compound; symmetry; experiment; theory; bulk modulus B0 [GPa]
Hf3Sc2N5; I4/mmm; -; r2SCAN; 255
Sn5InFe5MnSc; Cmmm; -; r2SCAN; 102
Sc3W2Si4; P41212; -; r2SCAN; 159
Sc3CsS5; P21/m; -; r2SCAN+rVV10; 48
Ba2SrTi2O7; I4/mmm; -; r2SCAN+rVV10; 139
InPtPdLi2; R3m; -; r2SCAN; 93
FeMnSi; P-62m; -; r2SCAN; 170
La2Po2O7; Fd-3m; -; r2SCAN; 141
AlTlO3; Pnma; -; r2SCAN+rVV10; 207
B1 rubidium fluoride; -; bulk modulus 27 GPa (rocksalt, adiabatic); r2SCAN+rVV10; 33
Fe5Na4Ge7O24; P1; -; r2SCAN+U; 83
LuInF6; R-3; -; r2SCAN; 8
Mo4Cu2Sr3O16; P-1; -; r2SCAN+U; 66
CdK2O2; Pbcn; -; r2SCAN; 47
Ti2ZrN3; P-3m1; -; r2SCAN; 278
VO2(OH)·H2O; Pc; -; r2SCAN+rVV10; 50
MoTaN; P4/nmm; -; r2SCAN; 323
Rb2Ti2O5; C2/m; -; r2SCAN; 67
NbZrBaRbO6; P42/mmc; -; r2SCAN; 174
Mn2MgSi4O12; P-1; -; r2SCAN+U+rVV10; 66
Sc2Sr3O5Te; P4/mmm; -; r2SCAN; 89
Zr5Te4; I4/m; -; r2SCAN; 72
ordered Ba0.25Sr0.75Te0.5Se0.5; R-3m; -; r2SCAN; 38
Pd6K2Si; Fm-3m; -; r2SCAN; 92